Simulation summary

We ran r²SCAN on TiF4 (space group Fdd2) (remark: without LO-TO splitting) and found that its maximum zone-center phonon frequency (no LO-TO splitting) is 754 cm⁻¹.
We ran BLYP on Ag2 O4 U1 (space group I4/mmm, No. 139) and found that its calculated E_gap is 1.01 eV.
When Cd4 Cu1 (space group I4/mmm, No. 139) is calculated with r²SCAN, the lowest zone-centre optic mode frequency (negative when imaginary) is 36.21 cm⁻¹.
When B2 O6 Pt1 Sr1 (space group R-3, No. 148) (at 4 GPa) is calculated with HLE16, the average ε_∞ is 4.381, the orientationally averaged refractive index in the long-wavelength limit is 2.093 and the birefringence (n_e − n_o) is -0.526.
We ran HSE06 on Ca1 O4 Sr1 (space group C2, No. 5) and found that its calculated E_gap is 5.12 eV.
We ran rev-vdW-DF2 on 4H-tin disulfide (space group P6_3mc, No. 186) and found that its atomic volume is 23.3 Å³/atom.
When ScBiO4 (space group C2/c) is calculated with mBEEF, the electron effective mass m* is 0.41 m_0.
When Br2 O2 Sr2 Zn1 (space group C2/m, No. 12) is calculated with HSE06, the calculated lowest direct bandgap is 5.151 eV and the harmonic mean of the directional hole effective masses is 1.762 m_0.